LAK ΔSCF on r2SCAN geometries gives a Ga atom (neighbours O at 1.79, 1.87, 1.99 and 2.24 Å; H at 1.63 Å; nearest metal Ga at 2.80 Å; 1.63 Å from the defect) at an O vacancy holding one H (charge +1; as H on metal; the missing O was bonded to 3 Ga; nearest metals Ga at 1.7 Å, Ga at 1.9 Å, Ga at 2.2 Å, In at 3.2 Å and Ga at 3.7 Å) in amorphous In-Ga-O with In:Ga = 1:2 (remark: not checked against measurements; a learned potential made the glass; includes a lasting rearrangement of the glass; without the cell's charged background, about 0.2 eV higher per unit of positive charge) a Ga 2p XPS binding energy shift vs. the mean over Ga atoms in the defect-free film of 0.16 eV.
LAK on r2SCAN geometries gives an In atom (with a share of the trapped electrons; neighbours O at 2.18, 2.20, 2.23 and 2.27 Å; nearest metal Ga at 2.64 Å; 2.55 Å from the defect) at interstitial H (charge -1; as a hydroxyl; nearest metals In at 2.6 Å, In at 2.8 Å, In at 2.8 Å, In at 2.8 Å and Ga at 2.8 Å) in amorphous In-Ga-O with In:Ga = 2:1 (remark: such values missed their lab check, which had only other elements; a learned potential made the glass; metals trap two of the electrons, and in HSE06 such forms are almost never as stable as charge +1; includes a lasting rearrangement of the glass) a ¹¹⁵In NQCC (C_Q) of -217 MHz and an EFG asymmetry parameter η of 0.53.
r²SCAN gives the 14 O atoms (those within 4 Å of the defect) at an O vacancy holding one H (charge -1; as H on metal; the missing O was bonded to 2 Ga and 1 Zn; nearest metals Ga at 1.4 Å, Zn at 1.9 Å, Ga at 2.3 Å, Ga at 3.0 Å and Zn at 3.4 Å) in amorphous InGaZnO4 (remark: not checked against measurements; a learned potential made the glass; it may ionize in a larger cell; metals trap two of the electrons, and in HSE06 such forms are almost never as stable as charge +1; without the cell's charged background, about 0.2 eV higher per unit of positive charge) an initial-state contribution to the mean oxygen 1s binding-energy shift from the same atoms in the absence of the defect of -0.20 eV.
r2SCAN+rVV10 predicts that the band of the bend of OH bonded to two Al (the highest in wavenumber of 3 such; one mode per cell) at the reacting site before the step O-H* + SiPh(OMe)3 → O-SiPh(OMe)2* + MeOH on hydroxylated α-Al2O3(0001) surface with 15.3 bridging OH groups per nm² (1.4 nm² per periodic cell) (remark: not checked against measurements) has an IR band intensity per simulation cell (electric field along the surface normal) of 2.7 km/mol.
r²SCAN predicts that an O atom (bonded to 1 In and 3 Ga; 3.90 Å from the defect) at interstitial H (charge +1; as a hydroxyl; nearest metals Ga at 2.4 Å, In at 2.6 Å, In at 2.6 Å, In at 2.7 Å and In at 2.9 Å) in amorphous In-Ga-O with In:Ga = 1:1 (remark: not checked against measurements; a learned potential made the glass; without the cell's charged background, about 0.2 eV higher per unit of positive charge; with the core hole its sign may differ) has an initial-state O 1s core-level binding energy shift relative to the O average in the defect-free film of -0.36 eV and an initial-state O 1s core-level binding energy shift relative to the same atom in the defect-free structure of 0.08 eV.
LAK on r2SCAN geometries gives a Ga atom (bonded to 4 O; 3.08 Å from the defect) at an O vacancy (charge +2; the missing O was bonded to 4 Ga; nearest metals Ga at 2.1 Å, Ga at 2.3 Å, Ga at 2.4 Å, Ga at 2.7 Å and Ga at 3.1 Å) in amorphous In-Ga-O with In:Ga = 1:5 (remark: such values missed their lab check; a learned potential made the glass; includes a lasting rearrangement of the glass) a ⁷¹Ga quadrupolar coupling constant C_Q of 17.0 MHz.
r²SCAN predicts that an O atom (neighbours Ga at 1.91 Å (which has 3 O), Ga at 1.92 Å (4 O), Zn at 2.03 Å (5 O), Zn at 2.07 Å (4 O); 3.08 Å from the defect) at an O vacancy holding one H (charge 0; as H on metal; the missing O was bonded to 3 Ga; nearest metals Ga at 1.7 Å, Ga at 1.9 Å, Ga at 2.3 Å, Zn at 3.4 Å and Zn at 3.7 Å) in amorphous Ga-Zn-O with Ga:Zn = 1:2 (remark: not checked against measurements; a learned potential made the glass; it may ionize in a larger cell; this form is never the stable one in HSE06) has a ¹⁷O isotropic hfcc of -96.0 MHz, a ¹⁷O hyperfine principal value (smallest in magnitude) of -91.0 MHz, a principal value of A(¹⁷O) with the second-largest magnitude of -91.0 MHz and a principal ¹⁷O HFCC (largest in magnitude) of -106 MHz.
TASK gives a Si vacancy near the interface of HfO2/SiO2 on Si0.75Ge0.25(001) strained to Si (1.6 Å into the Si0.75Ge0.25 from interface 4, the lower (001) face of Si0.75Ge0.25 against SiO2, at a site bonded to 4 Si) (remark: one site in one model; one charge is only metastable; the defect moves or rebonds away from this site; includes a wider rearrangement of the stack; not converged with the cell's size; the same calculation in HSE06 missed its lab check) a defect transition level (+2/0) above EV of Si0.75Ge0.25 of -0.50 eV and a defect transition level (+1/0) above EV of Si0.75Ge0.25 of -0.64 eV.
HSE06-D3(BJ)//r2SCAN+rVV10 with a ωB97M-V cluster correction gives the etch step (*Ge)2GeF2 + F(g) → (*Ge)GeF3 + *Ge• (F• breaking the Ge-Ge back bond; once the site has reacted with 1 F2) on (2×1) Ge(100) with F on every dimer atom, one each (1.28 nm² slab cell) (remark: not checked against measurements; its electronic state is in doubt) an E(product) − E(separated reactants) of -2.97 eV.
optB88-vdW//rev-vdW-DF2 gives the reaction SiHN(C(CH3)(NCH(CH3)2))(CH(CH3)2)* → iPr-amd* + SiH* on Co/Si-terminated CoSi2(110) (iPr-amd: N,N'-diisopropylacetamidinate) (remark: the same calculation in rev-vdW-DF2 missed its lab check; the barrier may be too low, as DFT didn't follow the whole path) a forward barrier Ea,fwd, referenced to the adsorbed reactant of 0.66 eV.
DD-PBE0 on HSE06 geometries predicts that B incorporated on the Si sublattice complexed with N incorporated on the O sublattice in hafnon (HfSiO4) (charge -1, spin 1/2, about Cs symmetry, nucleus: Hf with 7 O at 2.12 to 2.30 Å and 1 N at 2.18 Å, 2.18 Å from the atom with the most spin) (remark: the isotropic part lacks core polarization) has an A_iso(¹⁷⁷Hf) of -26.1 MHz and a ¹⁷⁷Hf dipolar HFC A_dip (A∥ = A_iso + 2A_dip) of 1.34 MHz.
r2SCAN+rVV10 predicts that ZrCp(NMe2)3 adsorbed on GaN(0001), with OH on three in four of the top Ga atoms and H2O on the rest (adsorbed as the whole molecule, 0.95 per square nanometre) (remark: the slab has an unscreened polarization field; the surface is metastable, as it has a lower form) has a shortest O-H···N hydrogen bond length, from surface H to acceptor N of 2.33 Å, a largest change in Zr-C bond length on adsorption of -0.052 Å, a largest change in Zr-N bond length on adsorption of 0.032 Å and a largest change in C-N bond length on adsorption of 0.015 Å.
rev-vdW-DF2 predicts that the reaction Ru(Me-amd)2(CO)2* + O* → Ru(CH3NC(CH3)NCH2)(Me-amd)(CO)2* + OH* on Ru(0001) (Me-amd: N,N'-dimethylacetamidinate) (remark: this method missed its lab check; the barrier may be far too high, as the path may not begin at the reactant's lowest pose) has an activation energy relative to the separately adsorbed reactants of 1.32 eV.
r²SCAN gives zinc blende AlN co-doped with 8.33% Zn and 8.33% Sn on the cation sites (cell and ions relaxed to zero stress, single Al40Zn4Sn4N48 SQS cell) (remark: not checked against measurements) an energy relative to the wurtzite phase of 20.1 meV per formula unit.
HSE06-D3(BJ)//r2SCAN+rVV10 gives the reaction O-H* + AlCl3 → O-AlCl2* + HCl (first ligand exchange) on hydroxylated monoclinic ZrO2(-111), with 2.3 terminal OH, 2.3 bridging OH and 2.3 H2O per nm² (A_cell = 1.33 nm²) (remark: not checked against measurements; includes a rearrangement of the surface) an initial-state adsorption energy ΔE_ads (negative if energetically favourable) of -3.70 eV.
r2SCAN with HSE06 band edges predicts that P incorporated on the Zn sublattice in ordered Mg0.25Zn0.75Se [P-43m, No. 215] (chemically ordered alloy, growth conditions giving the lowest formation energy, Δμ(P) = 0 eV, Δμ(Zn) = -1.35 eV with respect to elemental P and Zn) (remark: not checked against measurements) has a formation energy at the VBM for charge state +2 of 0.44 eV, a formation energy at the VBM for charge state +1 of 0.89 eV, a formation energy at the VBM for charge state 0 of 2.51 eV, a formation energy at the VBM for charge state -1 of 4.65 eV, a formation energy at the VBM for charge state -2 of 7.32 eV and a formation energy at the VBM for charge state -3 of 10.40 eV.
RPBE on rescaled r2SCAN geometries predicts that a free-standing 1.76 nm thick (101) film of Ta2Si [I4/mcm, No. 140] ([1-1-1] transport at 300 K, 27 atomic layers, two Ta-terminated surfaces with an as-cut outer Ta–Si interlayer distance of 0.34 Å) (remark: not checked against measurements) has a ballistic conductance per unit width G/W of 5.80 G₀/nm, an area-normalized ballistic conductance of 0.253 ×10¹⁵ S/m², a Sharvin conductance per unit area relative to the bulk value of 0.571 and a (σ/τ)/(σ/τ)_bulk at equal constant τ of 0.259.
HSE predicts that extra H atom at an interstitial site near the amorphous Al2O3/amorphous Si3N4 interface (on the a-Al2O3 side, 0.5 Å from interface 2, bonds: 1 O at charge +1, 2 Al at charge -1) (remark: one site in one model; the H stays a proton, with its electrons on the stack's own atoms) has a net magnetic moment (spin only) in charge state 0 of 1 Bohr magnetons, a shortest bond length of the H atom, to N, charge state 0 of 1.017 Å, a partial charge of the hydrogen atom from intrinsic atomic orbitals, charge state 0 of 0.32 e and a Hirshfeld spin on the main spin-bearing atom, Al, q = 0 of 0.35 Bohr magnetons.
ωB97X-D3(BJ) gives the gas-phase protolysis Sc(Me-amd)Cp2 + HI → Sc(Me-amd)CpI + CpH (Me-amd: N,N'-dimethylacetamidinate) an entropy of activation at 298 K with respect to the free reactants (singlet channel, 1 bar standard state) of -167.4 J/(mol K) and a ΔE_ZPE (singlet TS minus separated reactants) of 1.8 kJ mol⁻¹.
HISS gives a C3≡Si• dangling bond near the SiO2/4H-SiC polar-face interfaces, model 3 (0.6 Å into the 4H-SiC from interface 1, the Si face, (0001), of 4H-SiC against SiO2, total charge 0, reaction: Si• + NH3 → Si-NH2 + H) (remark: one path at one site in one model; the dangling bond's spin starts on another atom; the bonds that change differ from those named; the released atom ends up bonded, not free; not checked against measurements) an activation barrier in the forward direction of 0.81 eV, a backward barrier of 2.04 eV and a ΔE = E_final − E_initial of -1.23 eV.
harmonic transition-state theory on r2SCAN+rVV10//rev-vdW-DF2 gives the loss of H from Ir(acac)(CO)2* to give Ir(CH3C(O)CC(CH3)O)(CO)2* and H* on Ir(111) precovered by Al at 11.2 per nm² (1.61 nm² cell, acac: acetylacetonate) (remark: the same calculation in rev-vdW-DF2 missed its lab check on clean surfaces' barriers; the barrier may be far too high, as the path may not begin at the reactant's lowest pose; the surface itself rearranges; the search may have missed a lower arrangement of the layer; the barrier may be too low, as DFT didn't follow the whole path; may be too fast, as any rise to the separated fragments isn't counted) a log10 of the reaction probability per incident gas molecule at 300 °C of 0.0.
ωB97M-V//ωB97X-D3(BJ) predicts that the gas-phase protolysis Pt(MeCp)(CH3)Cl2 + HCl → Pt(MeCp)Cl3 + CH4 (remark: this method missed its lab check on activation energies) has a H(TS) − ΣH(isolated starting reactants) at 298 K for step 1 of 2 on the singlet path of 160.2 kJ mol⁻¹.
r2SCAN with HSE06 band edges gives an interstitial Ti atom in ordered In0.25Al0.75P [P-43m, No. 215] (ordered alloy) (remark: a lower state may be missing) a ZPL position for electron capture by a center of charge +2 of 1.52 eV, a Franck–Condon relaxation energy on electron trapping by the +2 charge state of 0.15 eV, a mean energy of the phonons coupled to electron capture by a center of charge +2 of 41 meV, a Huang–Rhys factor S (lower bound, electron capture, q = +2) of 3.5, a classical activation energy for non-radiative electron capture by a centre of charge +2 of 3.25 eV and a full width at half maximum of the emission band at 300 K for electron capture at charge +2 of 0.22 eV.
PBE0-D3(BJ)/SMD//B3LYP-D4 predicts that HF2⁻ attack, with NH4⁺, on the Si-Si bond of SiF2-Si in water, at an edge site of a ten-atom Si cluster capped with H that models a Si(100) surface (associative route in 1 M pre-associated etchant with 3 extra explicit solvent waters) (remark: this method missed its lab check) has a Gibbs free energy barrier at 25 °C (largest rise from the reactants or any preceding minimum) of 59.3 kJ mol⁻¹ and a per-bond log10 TST rate (rate in s⁻¹) for 1 M preassociated etchant at T = 25 °C of 2.4.